r2SCAN meta-GGA run on CoCuTe2 (space group No. 164) finished: max. atomic moment = 1.16 Bohr magnetons, magnetic polarization J = 0.00 T, magnitude of the spin polarization at the Fermi level = 0.00 %, ferromagnetic stabilization energy relative to the lowest competing magnetic order = -17.6 meV per magnetic atom
r2SCAN meta-GGA run on C4MnSc3 (space group No. 71) finished: max. atomic moment = 2.56 Bohr magnetons, magnetic polarization J = 0.00 T, magnitude of the spin polarization at the Fermi level = 0.00 %, ferromagnetic stabilization energy relative to the lowest competing magnetic order = -43 meV per magnetic atom
r2SCAN meta-GGA run on CoK2Pt2S4 (space group No. 12) (remark: the magnetic order is undecided) finished: max. atomic moment = 1.02 Bohr magnetons, magnetic polarization J = 0.00 T, ferromagnetic stabilization energy relative to the lowest competing magnetic order = -1 meV per magnetic atom
r2SCAN+U run on FeCrO3 (space group Pna21) finished: max. atomic moment = 3.80 Bohr magnetons, magnetic polarization J = 0.00 T, ferromagnetic stabilization energy relative to the lowest competing magnetic order = -150 meV per magnetic atom